First-principles data

formula	system	functional	remark	result
F/Si(100)-(2×1) (1 ML, one F per dimer atom)	N atom (bonded to 2 C and Ti, and to Si of the surface) of intact adsorbed Ti(NMe2)4, adsorbed at a surface density of 0.85 × 10¹⁴ per cm²	r²SCAN+rVV10	partly dissociated, with a bond stretched by over 18%; at best metastable, as a reacted form is lower	minimum N–C bond length 1.47 Å; longest N–C bond 1.49 Å; N-Ti bond distance 2.29 Å; distance from adsorbate N to the bonded surface Si atom 1.86 Å; z − z(top heavy atom of the adsorbate-free surface) 0.2 Å
(2×2) phase of fcc-site O on Ir(111) at 1/4 ML coverage	N atom (bonded to 2 C and Si) of intact adsorbed SiH3(NEt2), adsorbed at a surface density of 0.98 × 10¹⁴ per cm²	r²SCAN+rVV10	at best metastable, as a reacted form is lower	minimum N–C bond length 1.39 Å; longest N–C bond 1.47 Å; N-Si bond distance 1.75 Å; z − z(top heavy atom of the adsorbate-free surface) 2.5 Å
hydroxylated m-HfO2(001) at a bridging OH coverage of 7.6 nm⁻²	N atom (in C7H11HfN; bonded to 2 C and Hf, and to Hf of the surface) of the adsorbed product of the step O-H* + O-Hf(C5H5)(NMe2)2* → (O)2Hf(C5H5)(NMe2)* + HNMe2 (earlier: HfCp(NMe2)3 binds at O-H and loses NMe2 as HNMe2), adsorbed at a surface density of 0.95 × 10¹⁴ per cm²	r²SCAN+rVV10	the product may have lower forms	minimum N–C bond length 1.46 Å; longest N–C bond 1.48 Å; N-Hf bond distance 2.24 Å; distance from adsorbate N to the bonded surface Hf atom 2.37 Å; z − z(top heavy atom of the adsorbate-free surface) 1.2 Å
pristine copper (111) substrate	N atom (in C2H5N; bonded to 2 C, and to Cu of the surface) of the adsorbed product of the step NMe2* → MeN=CH2* + H* (earlier: NMe2 is adsorbed alone), adsorbed at a surface density of 1.14 × 10¹⁴ per cm²	r²SCAN+rVV10	the product may have lower forms	minimum N–C bond length 1.27 Å; longest N–C bond 1.46 Å; distance from adsorbate N to the bonded surface Cu atom 2.05 Å; z − z(top heavy atom of the adsorbate-free surface) 2.2 Å